First-principles data

HISS predicts that YWN₃(010) (Pmc2₁, orthorhombic) (5.9-Å-thick slab) has a theoretical minimum direct band gap of 3.446 eV.

rVV10 gives an atomically thin sheet of Sb₂SSeI₂ (Pm, monoclinic) (2-layer) (remark: doubtful) an electron affinity (EA) of 4.63 eV.

r2SCAN meta-GGA predicts that U₂RuGa₈ (P4/mmm, tetragonal) (remark: not the ground state) has a DOS within ~0.4 eV of E_F of 0.545 states/eV per atom, a spin polarization near E_F of 19.32 % and a maximum local spin moment of 2.185 μB.

HSE06 hybrid DFT gives a Zn-for-Bi substitution (Zn_Bi) in Bi₂CuO₄ (bismuth cuprate) (P4/ncc, tetragonal) (1 in every 8 substituted) (remark: not the ground state) a theoretical HOMO-LUMO gap of 0.000 eV, a total spin magnetic moment of the cell of 3 μB and a maximum local spin moment of 0.705 μB.

HSE06 hybrid DFT gives Y₂CN₂O₂(112̄0) (P3̄m1, trigonal) (5.5-Å-thick slab) an average nearest-neighbor distance of 1.757 angstrom, a distance between the top and bottom atomic planes of the slab of 3.745 angstrom and a smallest interatomic separation of 1.223 angstrom.

BEEF-vdW gives a neutral Cl monovacancy (V_Cl) (site 2 of 3) in TlZnCl₃ (Cc, monoclinic) (supercell of 30 atoms) a theoretical widest DOS gap near the Fermi level E_F of 2.092 eV and a theoretical HOMO-LUMO gap of 0.699 eV.

HSE06+D3 gives MgSb₂F₈ (C2/m, monoclinic) a theoretical minimum direct band gap of 6.270 eV and a harmonic mean of the directional hole effective masses of 3.025 m_0.

r2SCAN+SOC predicts that BaMgAsF(100) (P4/nmm, tetragonal) (10.9-Å-thick slab) has an ionization potential (IP) of 3.88 eV.

PET-OMAD-S (machine-learned potential) gives neutral C on the Al site (C_Al) in Ta₅WAl₂C₄ (P3̄m1, trigonal) (48 atoms per supercell, pure elements as reference) a formation energy E_f of 4.45 eV.

BEEF-vdW predicts that a neutral Sn vacancy in Ti5Ga2Sn (Fmmm) (32-atom cell, from the pure elements) (remark: doubtful: it includes the strain energy of another functional's geometry) has a formation energy E_f of 2.81 eV.

r2SCAN+D3(BJ) gives Ag2IrBr6 (R-3) an atomic volume of 26.0 Å^3/atom.

DFT (PBEsol) gives a Rh-for-Ti substitution (Rh_Ti) in geikielite (magnesium titanium trioxide) (1 in every 8 substituted) a theoretical widest DOS gap near the Fermi level E_F of 2.047 eV and a theoretical HOMO-LUMO gap of 0.000 eV. Experiment gives undoped MgTiO3 (geikielite, R-3) a band gap of 3.7 eV.